La2FeIn8 in P4/mmm, K substituting for La, 1 in 8
functional: HSE
remark: not the ground state; doubtful
net spin moment of the cell: 11.59 μB

Sr₂TaO₄(100) surface in I4/mmm, 10.0 Å thick film
functional: HSE
work function: 2.69 eV

Ta₄Ru₃Al(110) surface in P4/mmm, 6.3 Å thick film
functional: HSEsol
work function: 4.55 eV

ordered Mg₂.₅Zn₀.₅Ga₂(110) surface in P4/mmm, 9.3 Å thick film
functional: HISS
computed band gap: 0.00 eV